Relaxed structures from a DFT study of As on Si's site at the Si core of the basal 90° Shockley partial in SiC (P63mc)

They can include metastable forms and reference structures, such as a clean host or a free molecule. Learned potentials proposed many of the starting structures, and made any amorphous part.

The defect in the dipole's cell (AsC448Si447, charge +1), relaxed in r2SCAN:
896
Lattice="19.5527 -20.1928 -1.5565 17.7566 20.1928 1.5522 0 0 12.3107" pbc="T T T"
Si 8.974 -2.386 -0.185
C 8.889 -5.503 -0.063
C 17.58 -17.965 -0.014
Si 19.373 -17.342 -0.009
C 19.455 -15.449 -0.011
Si 15.942 -14.793 -0.011
Si 21.245 -14.824 -0.011
C 15.97 -12.904 -0.011
C 21.284 -12.921 -0.013
Si 14.207 -12.273 -0.012
Si 19.513 -12.288 -0.012
Si 24.853 -12.311 -0.02
C 14.205 -10.401 -0.013
C 19.521 -10.396 -0.011
C 24.865 -10.398 -0.014
Si 12.43 -9.788 -0.014
Si 17.743 -9.765 -0.011
Si 23.084 -9.758 -0.012
Si 28.433 -9.763 -0.016
C 12.411 -7.916 -0.019
C 17.72 -7.873 -0.01
C 23.076 -7.845 -0.009
C 28.442 -7.832 -0.009
Si 8.883 -7.351 -0.035
Si 14.171 -7.282 -0.012
Si 19.489 -7.242 -0.009
Si 24.858 -7.204 -0.009
Si 30.235 -7.208 -0.017
C 14.13 -5.405 -0.009
C 19.436 -5.351 -0.008
C 24.829 -5.287 -0.003
C 30.261 -5.288 -0.021
Si 10.644 -4.886 -0.019
Si 5.409 -4.812 -0.022
Si 15.873 -4.748 -0.007
Si 21.199 -4.71 -0.009
Si 32.083 -4.691 -0.012
Si 26.62 -4.629 0.031
C 10.653 -3.056 -0.009
C 5.491 -2.926 -0.019
C 15.773 -2.857 0.001
C 21.085 -2.812 -0.011
C 32.163 -2.783 -0.017
Si 13.987 -2.254 0.003
Si 3.791 -2.238 0.01
Si 19.262 -2.199 -0.005
Si 24.646 -2.148 0.007
Si 30.378 -2.11 -0.029
C 13.784 -0.366 0.027
C 19.055 -0.313 -0.003
C 36.012 -0.304 -0.006
C 26.564 -2.687 0.089
C 4.055 -0.345 0.071
Si 5.933 0.243 0.122
Si 11.99 0.229 0.071
Si 27.276 0.543 0.317
Si 9.405 0.205 1.201
C 8.072 -3.028 1.362
As 25.138 0.511 1.418
C 8.968 2.096 1.413
C 20.232 -17.98 1.533
C 22.12 -15.466 1.529
C 16.807 -15.432 1.527
Si 23.921 -14.852 1.521
Si 18.586 -14.808 1.527
C 13.326 -12.881 1.528
C 18.623 -12.912 1.527
C 23.954 -12.939 1.521
Si 16.858 -12.28 1.526
Si 22.179 -12.296 1.525
C 11.549 -10.409 1.526
C 16.86 -10.398 1.527
C 22.191 -10.394 1.527
C 27.54 -10.409 1.522
Si 9.773 -9.805 1.523
Si 15.085 -9.775 1.527
Si 20.408 -9.763 1.528
Si 25.761 -9.757 1.525
C 9.765 -7.942 1.511
C 15.063 -7.893 1.525
C 20.391 -7.862 1.529
C 25.762 -7.832 1.53
Si 11.529 -7.324 1.525
Si 16.824 -7.257 1.529
Si 22.166 -7.229 1.53
Si 27.55 -7.193 1.535
C 6.257 -5.456 1.515
C 11.509 -5.463 1.529
C 16.772 -5.371 1.532
C 22.118 -5.331 1.531
C 27.557 -5.269 1.547
Si 8.029 -4.876 1.457
Si 13.241 -4.786 1.529
Si 18.525 -4.727 1.532
Si 23.89 -4.685 1.534
Si 29.387 -4.66 1.533
C 2.889 -2.871 1.541
C 13.167 -2.896 1.541
C 18.412 -2.833 1.534
C 23.776 -2.783 1.535
C 29.454 -2.759 1.534
Si 6.373 -2.358 1.526
Si 11.395 -2.31 1.526
Si 16.607 -2.217 1.541
Si 21.933 -2.18 1.533
Si 33.12 -2.174 1.527
C 21.692 -0.293 1.53
C 33.361 -0.281 1.5
Si 19.884 0.329 1.54
Si 35.165 0.337 1.524
Si 29.941 0.396 1.527
C 14.382 2.178 1.55
C 19.724 2.221 1.542
C 24.919 2.414 1.549
Si 5.183 2.797 1.544
Si 10.752 2.757 1.515
Si 16.151 2.822 1.545
Si 21.462 2.871 1.54
Si 31.865 2.897 1.544
C 5.249 4.697 1.535
C 10.688 4.66 1.53
C 16.067 4.713 1.542
C 21.396 4.75 1.545
C 31.922 4.781 1.543
Si 7.057 5.307 1.508
Si 12.469 5.316 1.539
Si 17.835 5.357 1.542
Si 28.432 5.466 1.549
C 7.078 7.23 1.526
C 12.444 7.227 1.54
C 17.798 7.251 1.543
C 23.119 7.283 1.547
C 28.426 7.325 1.542
Si 10.655 7.853 1.537
Si 16.012 7.871 1.543
Si 21.34 7.89 1.544
Si 26.651 7.92 1.548
C 10.658 9.773 1.541
C 16.007 9.765 1.544
C 21.329 9.765 1.542
C 26.644 9.778 1.538
Si 14.229 10.402 1.543
Si 19.557 10.397 1.543
Si 24.867 10.386 1.54
C 14.252 12.309 1.546
C 19.572 12.287 1.544
C 24.866 12.251 1.535
Si 16.041 12.929 1.546
Si 21.347 12.9 1.542
C 16.096 14.824 1.549
C 21.389 14.781 1.543
Si 17.893 15.45 1.549
Si 27.664 -2.104 1.606
C 11.155 -0.421 1.592
C 1.345 -0.317 1.551
C 16.391 -0.331 1.558
Si 3.153 0.303 1.567
Si 14.568 0.285 1.583
C 3.354 2.194 1.551
C 30.085 2.289 1.559
Si 26.687 3.014 1.611
C 26.667 4.853 1.571
Si 23.143 5.409 1.551
C 18.005 17.346 1.555
Si 16.258 17.994 1.552
C 28.151 -0.235 1.728
C 6.745 -0.522 1.758
C 8.277 -0.527 2.471
Si 8.808 -2.357 2.905
Si 8.882 -7.339 3.045
C 8.878 -5.479 3.02
Si 10.617 -4.831 3.049
C 24.377 -0.259 3.04
C 30.82 -0.25 3.016
Si 7.942 2.719 2.971
C 7.954 4.642 3.026
C 17.575 -17.964 3.066
Si 19.369 -17.341 3.069
C 19.453 -15.448 3.067
Si 15.952 -14.781 3.067
Si 21.242 -14.823 3.066
C 15.977 -12.897 3.067
C 21.282 -12.92 3.064
Si 14.21 -12.275 3.068
Si 19.512 -12.288 3.066
Si 24.855 -12.313 3.058
C 14.207 -10.403 3.066
C 19.52 -10.396 3.067
C 24.867 -10.399 3.064
Si 12.433 -9.793 3.064
Si 17.742 -9.767 3.067
Si 23.084 -9.759 3.066
Si 28.433 -9.762 3.064
C 12.418 -7.926 3.059
C 17.719 -7.874 3.068
C 23.076 -7.846 3.068
C 28.442 -7.831 3.074
Si 14.173 -7.283 3.063
Si 19.488 -7.243 3.069
Si 24.858 -7.204 3.069
Si 30.236 -7.208 3.076
C 14.133 -5.406 3.064
C 19.434 -5.352 3.071
C 24.832 -5.289 3.07
C 30.263 -5.289 3.084
Si 5.409 -4.817 3.065
Si 15.873 -4.746 3.071
Si 21.197 -4.712 3.071
Si 32.09 -4.699 3.074
Si 26.623 -4.629 3.076
C 5.496 -2.94 3.072
C 10.575 -2.936 3.056
C 15.77 -2.853 3.078
C 21.079 -2.817 3.071
C 32.183 -2.803 3.078
C 26.572 -2.688 3.078
Si 3.786 -2.248 3.08
Si 13.978 -2.247 3.085
Si 19.259 -2.201 3.074
Si 24.683 -2.153 3.052
Si 30.416 -2.115 3.072
C 13.699 -0.366 3.14
C 3.973 -0.35 3.11
C 19.045 -0.315 3.073
C 36.001 -0.302 3.075
Si 5.766 0.24 3.146
Si 0.506 0.321 3.093
Si 17.242 0.312 3.086
Si 22.52 0.364 3.056
Si 32.568 0.361 3.052
C 6.069 2.131 3.067
C 11.662 2.12 3.086
C 17.069 2.205 3.082
C 22.353 2.247 3.081
C 32.711 2.255 3.077
C 27.53 2.379 3.149
Si 2.489 2.83 3.092
Si 13.451 2.783 3.089
Si 18.821 2.845 3.079
Si 24.062 2.936 3.118
Si 34.489 2.872 3.076
Si 29.285 3.004 3.095
C 13.377 4.681 3.08
C 18.74 4.731 3.08
C 24.032 4.799 3.098
C 29.301 4.853 3.082
Si 9.759 5.279 3.065
Si 15.155 5.336 3.082
Si 20.497 5.376 3.083
Si 31.074 5.439 3.082
Si 25.784 5.45 3.109
C 9.758 7.208 3.075
C 15.122 7.239 3.082
C 20.463 7.263 3.082
C 25.77 7.312 3.09
Si 7.978 7.862 3.069
Si 13.332 7.86 3.081
Si 18.681 7.88 3.081
Si 23.993 7.907 3.085
Si 29.312 7.922 3.083
C 13.332 9.767 3.083
C 18.672 9.765 3.082
C 23.983 9.771 3.079
Si 11.553 10.418 3.081
Si 16.898 10.4 3.082
Si 22.21 10.392 3.081
C 11.569 12.344 3.085
C 16.919 12.298 3.084
C 22.217 12.271 3.08
Si 18.7 12.918 3.084
Si 23.99 12.87 3.073
Si 13.367 12.95 3.084
C 18.754 14.808 3.086
C 13.412 14.852 3.085
Si 20.54 15.428 3.084
Si 15.224 15.467 3.087
C 15.328 17.366 3.088
Si 18.912 17.979 3.094
Si 11.819 0.22 3.187
Si 27.885 0.569 3.446
Si 8.339 0.214 4.293
C 8.058 -3.006 4.496
Si 29.977 0.541 4.474
C 8.796 2.082 4.502
C 20.231 -17.978 4.607
Si 22.039 -17.359 4.61
C 22.119 -15.464 4.603
C 16.805 -15.434 4.606
Si 18.585 -14.809 4.607
Si 23.92 -14.85 4.596
C 13.323 -12.889 4.607
C 18.623 -12.913 4.606
C 23.953 -12.938 4.597
Si 16.858 -12.28 4.607
Si 22.179 -12.296 4.602
C 11.55 -10.409 4.603
C 16.86 -10.397 4.606
C 22.191 -10.394 4.604
C 27.539 -10.41 4.6
Si 9.774 -9.806 4.598
Si 15.085 -9.773 4.605
Si 20.409 -9.762 4.605
Si 25.761 -9.756 4.603
C 9.766 -7.944 4.583
C 15.062 -7.89 4.604
C 20.392 -7.86 4.607
C 25.761 -7.83 4.608
Si 11.528 -7.321 4.589
Si 16.823 -7.256 4.606
Si 22.169 -7.226 4.607
Si 27.545 -7.183 4.613
C 6.257 -5.462 4.597
C 11.507 -5.458 4.582
C 16.771 -5.371 4.609
C 22.124 -5.326 4.609
C 27.534 -5.244 4.626
Si 8.021 -4.867 4.556
Si 13.247 -4.798 4.603
Si 18.524 -4.727 4.61
Si 23.901 -4.677 4.609
Si 29.34 -4.608 4.61
C 2.891 -2.865 4.621
C 13.182 -2.918 4.613
C 18.411 -2.834 4.613
C 23.806 -2.769 4.603
C 29.336 -2.63 4.605
Si 11.414 -2.364 4.626
Si 6.377 -2.298 4.608
Si 16.609 -2.217 4.617
Si 21.943 -2.178 4.605
Si 33.13 -2.175 4.609
C 1.36 -0.317 4.641
C 16.405 -0.331 4.624
C 21.687 -0.296 4.585
C 33.361 -0.282 4.607
Si 14.593 0.287 4.64
Si 19.882 0.328 4.605
Si 35.162 0.338 4.617
Si 25.127 0.39 4.625
C 3.368 2.189 4.634
C 14.397 2.18 4.623
C 19.719 2.22 4.617
C 24.961 2.283 4.633
C 30.143 2.39 4.622
Si 10.682 2.685 4.598
Si 5.203 2.782 4.628
Si 16.159 2.825 4.621
Si 21.456 2.868 4.621
Si 31.896 2.938 4.618
C 10.655 4.62 4.61
C 5.256 4.687 4.615
C 16.072 4.714 4.62
C 21.393 4.751 4.62
C 26.663 4.834 4.649
C 31.941 4.809 4.619
Si 7.064 5.294 4.588
Si 12.451 5.296 4.616
Si 17.838 5.358 4.62
Si 23.138 5.419 4.628
Si 28.429 5.451 4.632
C 7.08 7.222 4.604
C 12.436 7.216 4.618
C 17.799 7.252 4.62
C 23.115 7.29 4.623
C 28.426 7.317 4.623
Si 10.652 7.854 4.614
Si 16.013 7.871 4.62
Si 21.338 7.892 4.621
Si 26.652 7.918 4.627
C 10.658 9.773 4.619
C 16.007 9.766 4.621
C 21.327 9.767 4.62
C 26.643 9.775 4.616
Si 14.23 10.404 4.621
Si 19.556 10.397 4.621
Si 24.868 10.387 4.617
C 14.251 12.312 4.623
C 19.571 12.287 4.622
C 24.867 12.255 4.612
Si 16.041 12.93 4.623
Si 21.346 12.899 4.62
C 16.096 14.825 4.625
C 21.389 14.779 4.621
Si 17.893 15.451 4.626
C 18.004 17.349 4.632
Si 16.255 17.995 4.63
Si 27.385 -2.069 4.675
C 6.594 -0.403 4.688
Si 3.181 0.298 4.667
Si 26.672 2.978 4.679
C 11.025 -0.534 4.836
C 26.897 -0.232 4.795
C 9.483 -0.554 5.513
Si 8.974 -2.386 5.97
C 17.58 -17.965 6.141
Si 19.372 -17.342 6.146
C 19.455 -15.449 6.145
Si 15.941 -14.794 6.144
Si 21.245 -14.824 6.144
C 15.97 -12.904 6.144
C 21.284 -12.921 6.142
Si 14.207 -12.273 6.143
Si 19.513 -12.288 6.143
Si 24.853 -12.311 6.136
C 14.205 -10.401 6.143
C 19.521 -10.396 6.144
C 24.865 -10.398 6.141
Si 12.43 -9.788 6.141
Si 17.743 -9.765 6.144
Si 23.084 -9.758 6.143
Si 28.433 -9.763 6.14
C 12.411 -7.916 6.136
C 17.72 -7.873 6.145
C 23.076 -7.845 6.146
C 28.442 -7.831 6.147
Si 8.883 -7.352 6.12
Si 14.171 -7.282 6.143
Si 19.489 -7.242 6.146
Si 24.858 -7.202 6.147
Si 30.235 -7.208 6.139
C 8.889 -5.504 6.092
C 14.13 -5.405 6.146
C 19.436 -5.351 6.148
C 30.261 -5.288 6.135
Si 10.644 -4.886 6.136
Si 5.409 -4.812 6.134
Si 15.873 -4.748 6.149
Si 21.199 -4.709 6.147
Si 32.083 -4.691 6.144
C 10.653 -3.056 6.146
C 5.491 -2.926 6.136
C 21.085 -2.812 6.146
C 32.163 -2.783 6.139
Si 30.377 -2.109 6.127
C 24.229 -0.265 6.107
C 36.011 -0.303 6.149
C 30.64 -0.216 6.079
Si 22.484 0.351 6.132
Si 32.501 0.372 6.125
C 11.689 2.121 6.142
Si 7.953 2.723 6.09
C 7.958 4.645 6.125
Si 9.759 5.282 6.144
Si 7.978 7.862 6.146
C 24.829 -5.287 6.153
Si 26.619 -4.622 6.187
C 15.773 -2.857 6.156
C 26.564 -2.683 6.247
Si 13.987 -2.254 6.158
Si 3.791 -2.238 6.166
Si 19.262 -2.199 6.151
Si 24.643 -2.122 6.17
C 13.784 -0.366 6.183
C 4.055 -0.345 6.226
C 19.054 -0.313 6.154
Si 11.99 0.229 6.226
Si 0.501 0.323 6.167
Si 17.237 0.311 6.167
C 6.099 2.14 6.183
C 17.067 2.204 6.163
C 22.346 2.245 6.152
C 32.699 2.257 6.155
C 27.517 2.354 6.227
Si 13.464 2.795 6.153
Si 18.821 2.842 6.16
Si 24.063 2.937 6.158
Si 29.272 2.95 6.176
Si 34.484 2.869 6.158
C 13.382 4.688 6.155
C 18.74 4.729 6.159
C 24.028 4.802 6.158
C 29.294 4.82 6.168
Si 15.159 5.339 6.157
Si 20.498 5.375 6.161
Si 25.782 5.446 6.181
Si 31.066 5.428 6.16
C 9.759 7.211 6.152
C 15.124 7.24 6.158
C 20.463 7.262 6.16
C 25.769 7.31 6.167
Si 13.334 7.859 6.156
Si 18.682 7.879 6.16
Si 23.994 7.906 6.162
Si 29.312 7.923 6.16
C 13.334 9.765 6.158
C 18.672 9.765 6.16
C 23.983 9.77 6.157
Si 11.556 10.413 6.159
Si 16.898 10.4 6.16
Si 22.21 10.392 6.158
C 11.574 12.332 6.163
C 16.918 12.298 6.162
C 22.217 12.27 6.158
Si 13.37 12.947 6.164
Si 18.7 12.919 6.161
Si 23.991 12.867 6.152
C 13.418 14.848 6.167
C 18.754 14.809 6.164
Si 20.54 15.43 6.163
Si 15.226 15.465 6.166
C 15.335 17.364 6.169
Si 18.914 17.98 6.174
Si 5.933 0.243 6.278
Si 27.174 0.539 6.527
Si 9.405 0.205 7.356
C 8.072 -3.028 7.517
Si 8.029 -4.876 7.612
Si 25.08 0.535 7.557
C 8.968 2.096 7.568
C 20.232 -17.98 7.688
C 22.12 -15.466 7.684
C 16.807 -15.432 7.682
Si 23.921 -14.852 7.677
Si 18.586 -14.808 7.682
C 13.326 -12.881 7.683
C 18.623 -12.912 7.682
C 23.954 -12.939 7.676
Si 16.858 -12.28 7.682
Si 22.179 -12.296 7.681
C 11.549 -10.409 7.681
C 16.86 -10.398 7.682
C 22.191 -10.394 7.682
C 27.54 -10.409 7.678
Si 9.773 -9.805 7.678
Si 15.085 -9.775 7.682
Si 20.408 -9.763 7.683
Si 25.761 -9.757 7.68
C 9.765 -7.942 7.666
C 15.063 -7.893 7.681
C 20.391 -7.862 7.685
C 25.762 -7.832 7.685
Si 11.529 -7.324 7.681
Si 16.823 -7.257 7.684
Si 22.166 -7.229 7.685
Si 27.549 -7.191 7.69
C 6.257 -5.456 7.671
C 11.509 -5.463 7.684
C 16.772 -5.371 7.687
C 22.118 -5.331 7.687
C 27.557 -5.268 7.702
Si 13.241 -4.786 7.684
Si 18.525 -4.727 7.687
Si 23.89 -4.681 7.689
Si 29.386 -4.658 7.688
C 2.889 -2.871 7.696
C 13.167 -2.896 7.697
C 18.412 -2.833 7.69
C 23.775 -2.783 7.692
C 29.454 -2.759 7.688
Si 6.373 -2.358 7.681
Si 11.395 -2.31 7.681
Si 16.607 -2.217 7.697
Si 21.936 -2.178 7.689
Si 33.119 -2.174 7.682
C 11.155 -0.421 7.747
C 1.345 -0.317 7.706
C 16.391 -0.331 7.714
C 21.692 -0.294 7.687
C 33.361 -0.281 7.655
Si 3.153 0.303 7.723
Si 14.568 0.285 7.738
Si 19.889 0.329 7.696
Si 35.164 0.337 7.679
Si 29.93 0.396 7.679
C 3.354 2.194 7.706
C 14.382 2.178 7.705
C 19.724 2.22 7.697
C 30.084 2.289 7.714
C 24.912 2.385 7.706
Si 5.183 2.797 7.699
Si 10.752 2.757 7.67
Si 16.151 2.822 7.701
Si 21.465 2.867 7.695
Si 31.862 2.896 7.699
C 5.249 4.697 7.691
C 10.688 4.66 7.686
C 16.067 4.713 7.698
C 21.396 4.749 7.7
C 26.666 4.847 7.728
C 31.921 4.78 7.698
Si 7.057 5.307 7.663
Si 12.469 5.316 7.694
Si 17.836 5.357 7.698
Si 23.145 5.407 7.705
Si 28.428 5.462 7.702
C 7.078 7.23 7.682
C 12.444 7.227 7.696
C 17.798 7.251 7.698
C 23.119 7.283 7.702
C 28.426 7.323 7.697
Si 10.654 7.853 7.693
Si 16.012 7.871 7.698
Si 21.34 7.889 7.699
Si 26.652 7.919 7.703
C 10.658 9.773 7.697
C 16.007 9.765 7.699
C 21.329 9.765 7.697
C 26.644 9.777 7.693
Si 14.229 10.402 7.699
Si 19.557 10.397 7.698
Si 24.867 10.385 7.695
C 14.252 12.309 7.702
C 19.572 12.287 7.699
C 24.866 12.251 7.69
Si 16.041 12.929 7.702
Si 21.347 12.9 7.697
C 16.096 14.824 7.704
C 21.389 14.781 7.698
Si 17.893 15.45 7.704
C 18.005 17.346 7.71
Si 16.258 17.994 7.707
Si 27.663 -2.096 7.762
Si 26.664 2.995 7.755
C 6.745 -0.522 7.913
C 28.155 -0.24 7.896
C 8.277 -0.527 8.627
Si 8.808 -2.357 9.061
Si 7.942 2.719 9.127
C 17.575 -17.964 9.221
Si 19.369 -17.341 9.224
C 19.453 -15.448 9.222
Si 15.952 -14.78 9.222
Si 21.242 -14.823 9.221
C 15.977 -12.897 9.222
C 21.282 -12.92 9.22
Si 14.21 -12.275 9.223
Si 19.512 -12.288 9.221
Si 24.855 -12.313 9.213
C 14.207 -10.404 9.222
C 19.52 -10.396 9.222
C 24.867 -10.399 9.219
Si 12.432 -9.793 9.219
Si 17.742 -9.767 9.222
Si 23.084 -9.758 9.221
Si 28.433 -9.762 9.219
C 12.418 -7.926 9.214
C 17.719 -7.874 9.223
C 23.076 -7.846 9.223
C 28.442 -7.831 9.229
Si 8.882 -7.338 9.2
Si 14.173 -7.283 9.218
Si 19.488 -7.243 9.224
Si 24.858 -7.204 9.224
Si 30.236 -7.208 9.231
C 8.878 -5.479 9.175
C 14.133 -5.406 9.219
C 19.434 -5.353 9.226
C 24.832 -5.29 9.225
C 30.263 -5.289 9.239
Si 5.409 -4.817 9.22
Si 10.617 -4.83 9.204
Si 15.873 -4.747 9.226
Si 21.197 -4.711 9.225
Si 32.09 -4.698 9.23
Si 26.622 -4.626 9.23
C 5.496 -2.94 9.228
C 10.575 -2.936 9.211
C 15.77 -2.853 9.233
C 21.079 -2.817 9.226
C 32.182 -2.802 9.234
C 26.572 -2.688 9.234
Si 3.786 -2.248 9.236
Si 13.978 -2.247 9.241
Si 19.26 -2.201 9.229
Si 24.684 -2.127 9.197
Si 30.415 -2.113 9.224
C 19.046 -0.316 9.229
C 36.001 -0.302 9.23
C 24.412 -0.241 9.153
C 30.821 -0.248 9.169
Si 0.506 0.321 9.248
Si 17.244 0.312 9.241
Si 22.549 0.361 9.202
Si 32.568 0.362 9.206
C 6.069 2.131 9.222
C 11.662 2.12 9.241
C 17.07 2.204 9.237
C 22.354 2.246 9.236
C 32.711 2.256 9.232
Si 2.489 2.83 9.248
Si 13.451 2.783 9.245
Si 18.822 2.845 9.234
Si 34.488 2.872 9.232
Si 29.281 3.004 9.246
C 7.954 4.642 9.181
C 13.377 4.681 9.236
C 18.741 4.73 9.236
C 29.3 4.853 9.237
Si 9.759 5.279 9.22
Si 15.155 5.336 9.237
Si 20.498 5.376 9.237
Si 31.073 5.439 9.236
C 9.758 7.208 9.23
C 15.122 7.239 9.237
C 20.463 7.263 9.238
C 25.77 7.312 9.246
Si 7.978 7.862 9.225
Si 13.332 7.86 9.237
Si 18.682 7.88 9.237
Si 23.993 7.907 9.24
Si 29.312 7.922 9.237
C 13.332 9.767 9.238
C 18.672 9.765 9.237
C 23.983 9.771 9.235
Si 11.553 10.418 9.236
Si 16.898 10.4 9.238
Si 22.21 10.392 9.236
C 11.569 12.344 9.24
C 16.919 12.298 9.24
C 22.217 12.271 9.235
Si 18.7 12.919 9.239
Si 23.99 12.87 9.228
Si 13.367 12.95 9.239
C 18.754 14.808 9.242
C 13.412 14.852 9.241
Si 20.54 15.428 9.24
Si 15.223 15.467 9.242
C 15.328 17.366 9.244
Si 18.912 17.979 9.25
C 13.699 -0.366 9.295
C 3.973 -0.35 9.265
Si 5.766 0.24 9.301
Si 11.819 0.22 9.342
C 27.528 2.378 9.303
Si 24.066 2.934 9.25
C 24.031 4.801 9.255
Si 25.782 5.449 9.26
Si 27.882 0.569 9.594
Si 8.339 0.214 10.448
Si 29.98 0.542 10.625
C 9.765 -7.944 10.739
Si 11.528 -7.321 10.744
C 11.507 -5.458 10.737
Si 8.021 -4.867 10.711
C 8.058 -3.006 10.651
C 21.697 -0.295 10.735
Si 25.122 0.397 10.732
C 8.796 2.082 10.658
Si 7.064 5.294 10.743
C 20.231 -17.978 10.762
Si 22.039 -17.359 10.766
C 22.119 -15.464 10.759
C 16.805 -15.434 10.761
Si 18.586 -14.809 10.762
Si 23.92 -14.85 10.752
C 13.322 -12.889 10.762
C 18.623 -12.913 10.761
C 23.954 -12.938 10.752
Si 16.858 -12.28 10.762
Si 22.179 -12.296 10.757
C 11.55 -10.409 10.758
C 16.86 -10.397 10.762
C 22.191 -10.394 10.76
C 27.539 -10.41 10.755
Si 9.774 -9.806 10.753
Si 15.085 -9.773 10.76
Si 20.409 -9.762 10.761
Si 25.761 -9.757 10.758
C 15.062 -7.89 10.759
C 20.393 -7.86 10.762
C 25.761 -7.831 10.763
Si 16.823 -7.256 10.762
Si 22.169 -7.226 10.762
Si 27.545 -7.183 10.768
C 6.257 -5.462 10.752
C 16.771 -5.371 10.764
C 22.125 -5.326 10.764
C 27.535 -5.245 10.78
Si 13.247 -4.798 10.759
Si 18.524 -4.728 10.765
Si 23.901 -4.676 10.761
Si 29.341 -4.61 10.764
C 2.891 -2.865 10.776
C 13.181 -2.918 10.768
C 18.411 -2.834 10.768
C 23.808 -2.767 10.752
C 29.336 -2.63 10.761
Si 11.414 -2.364 10.781
Si 6.377 -2.298 10.764
Si 16.609 -2.217 10.772
Si 21.944 -2.178 10.757
Si 33.13 -2.175 10.764
Si 27.388 -2.079 10.825
C 6.594 -0.403 10.843
C 1.36 -0.317 10.796
C 16.405 -0.331 10.779
C 33.361 -0.282 10.761
Si 3.181 0.298 10.822
Si 14.593 0.287 10.796
Si 19.887 0.328 10.757
Si 35.163 0.338 10.772
C 3.368 2.189 10.79
C 14.397 2.18 10.778
C 19.72 2.22 10.772
C 24.959 2.287 10.786
C 30.142 2.392 10.776
Si 10.682 2.685 10.754
Si 5.203 2.782 10.783
Si 16.159 2.825 10.776
Si 21.457 2.868 10.769
Si 31.897 2.939 10.772
Si 26.668 2.982 10.821
C 10.655 4.62 10.765
C 5.256 4.687 10.77
C 16.072 4.714 10.775
C 21.393 4.751 10.776
C 26.663 4.835 10.804
C 31.941 4.81 10.774
Si 12.451 5.296 10.771
Si 17.838 5.358 10.775
Si 23.137 5.421 10.779
Si 28.428 5.452 10.784
C 7.08 7.222 10.759
C 12.436 7.216 10.773
C 17.799 7.252 10.776
C 23.115 7.291 10.779
C 28.426 7.317 10.778
Si 10.652 7.854 10.77
Si 16.013 7.871 10.775
Si 21.338 7.893 10.777
Si 26.652 7.918 10.78
C 10.658 9.773 10.774
C 16.007 9.766 10.776
C 21.327 9.767 10.775
C 26.644 9.776 10.771
Si 14.23 10.404 10.776
Si 19.556 10.398 10.776
Si 24.868 10.387 10.772
C 14.251 12.312 10.778
C 19.571 12.287 10.777
C 24.867 12.255 10.767
Si 16.041 12.93 10.778
Si 21.346 12.899 10.775
C 16.096 14.825 10.78
C 21.389 14.779 10.776
Si 17.893 15.451 10.781
C 18.004 17.349 10.787
Si 16.255 17.995 10.785
C 11.024 -0.534 10.991
C 26.893 -0.232 10.959
C 9.483 -0.554 11.668
C 24.226 -0.272 12.238
C 30.642 -0.216 12.235
Si 7.953 2.723 12.246
Si 0.501 0.323 12.322
Si 17.237 0.311 12.321
Si 22.47 0.357 12.284
Si 32.504 0.373 12.279
C 6.099 2.14 12.339
C 11.689 2.121 12.297
C 17.067 2.204 12.318
C 22.346 2.247 12.309
C 32.699 2.258 12.31
Si 13.464 2.795 12.308
Si 18.821 2.843 12.314
Si 24.055 2.948 12.293
Si 34.485 2.869 12.313
Si 29.282 2.954 12.331
C 7.958 4.645 12.281
C 13.382 4.688 12.311
C 18.74 4.729 12.315
C 24.029 4.805 12.315
C 29.292 4.82 12.324
Si 9.759 5.282 12.3
Si 15.158 5.339 12.312
Si 20.497 5.375 12.315
Si 31.067 5.428 12.314
Si 25.783 5.45 12.333
C 9.759 7.211 12.307
C 15.124 7.24 12.313
C 20.463 7.262 12.316
C 25.769 7.312 12.322
Si 7.978 7.862 12.302
Si 13.334 7.859 12.311
Si 18.681 7.88 12.315
Si 23.993 7.907 12.318
Si 29.312 7.924 12.314
C 13.334 9.765 12.313
C 18.672 9.765 12.315
C 23.983 9.771 12.312
Si 11.556 10.413 12.314
Si 16.898 10.4 12.315
Si 22.21 10.392 12.313
C 11.574 12.332 12.318
C 16.918 12.298 12.317
C 22.217 12.27 12.313
Si 13.37 12.947 12.319
Si 18.7 12.919 12.317
Si 23.991 12.867 12.308
C 13.418 14.848 12.323
C 18.754 14.809 12.319
Si 20.54 15.43 12.318
Si 15.227 15.466 12.321
C 15.335 17.364 12.324
Si 18.914 17.98 12.33
C 27.511 2.354 12.382
